{"formula": "amorphous HfO2 bearing 6.7 OH groups per square nanometer", "case": "surface Hf atom (bonded to 6 O, and to F of the adsorbate; 3.1 Å below the adsorbate-free surface's top heavy atom) beside intact adsorbed CF2, adsorbate coverage of 0.84 per nm²", "xc": "PBEsol ΔSCF on r2SCAN+rVV10 geometries", "remark": "its lab check passed, but had no case like this; one small patch, and a learned potential made the glass; partly dissociated, with a bond stretched by over 18%; at best metastable, as a reacted form is lower; a bond of the surface opens; less sure for a transition metal in a compound", "hafnium 4f7/2 core-electron binding energy shift (ΔCEBE) from the same level in the substrate [eV]": 0.41}